Computed values

TlHgF6 [P-1, #2] | r2SCAN+rVV10 | Hg-site μ_spin magnitude (incl. SOC): 0.33 Bohr magnetons
CrI2Cl [C2/m, #12] | r2SCAN+U+rVV10 | Cr-site μ_spin magnitude (incl. SOC): 2.93 Bohr magnetons | total spin magnetic moment with spin-orbit coupling: 3.01 μB per formula unit
UOBr2 [Cm] | r2SCAN+rVV10 | U-site μ_spin magnitude (incl. SOC): 1.54 Bohr magnetons | total spin magnetic moment with spin-orbit coupling: 1.87 μB per formula unit
Ca2CoReO6 [P2_1/c, #14] | r2SCAN+U | Co-site μ_spin magnitude (incl. SOC): 2.57 Bohr magnetons | Re-site μ_spin magnitude (incl. SOC): 0.38 Bohr magnetons | total spin magnetic moment with spin-orbit coupling: 2.04 μB per formula unit
SnV2Br6 [C2/m, #12] | r2SCAN+U+rVV10 | V-site μ_spin magnitude (incl. SOC): 2.59 Bohr magnetons
VWTe4 [Cm, #8] | r2SCAN+rVV10 | V-site μ_spin magnitude (incl. SOC): 0.66 Bohr magnetons
PuVBr6 [C2/m, #12] | r2SCAN+U+rVV10 | Pu-site μ_spin magnitude (incl. SOC): 4.09 Bohr magnetons | V-site μ_spin magnitude (incl. SOC): 2.37 Bohr magnetons | total spin magnetic moment with spin-orbit coupling: 6.87 μB per formula unit
NiIrO4 [I4_1md, #109] | DFT (r2SCAN) | Ni-site μ_spin magnitude (incl. SOC): 1.06 Bohr magnetons | total spin magnetic moment with spin-orbit coupling: 1.01 μB per formula unit
RbReH2Cl8 [P-1, #2] | r2SCAN+rVV10 | Re-site μ_spin magnitude (incl. SOC): 1.17 Bohr magnetons | total spin magnetic moment with spin-orbit coupling: 1.94 μB per formula unit
SrFeTeO6 [C2, #5] | DFT (r2SCAN) | Fe-site μ_spin magnitude (incl. SOC): 3.12 Bohr magnetons
Cr3TiTe8 [R-3m, #166] | r2SCAN+rVV10 | Cr-site μ_spin magnitude (incl. SOC): 2.95 Bohr magnetons | Te-site μ_spin magnitude (incl. SOC): 0.14 Bohr magnetons | total spin magnetic moment with spin-orbit coupling: 7.70 μB per formula unit
KHg2RuBr8 [P-1] | r2SCAN+rVV10 | Ru-site μ_spin magnitude (incl. SOC): 0.76 Bohr magnetons | total spin magnetic moment with spin-orbit coupling: 0.99 μB per formula unit
Gd2SnI2 [P-3m1, #164] | r2SCAN+rVV10 | Gd-site μ_spin magnitude (incl. SOC): 7.07 Bohr magnetons
U2O2Cl5 [Cmmm, #65] | r2SCAN+U | U-site μ_spin magnitude (incl. SOC): 1.19 Bohr magnetons
Sr2FePtO6 [P2_1/c, #14] | DFT (r2SCAN) | Fe-site μ_spin magnitude (incl. SOC): 3.72 Bohr magnetons
Tl2CuCl2F2 [Cmce, #64] | r2SCAN+rVV10 | Cu-site μ_spin magnitude (incl. SOC): 0.67 Bohr magnetons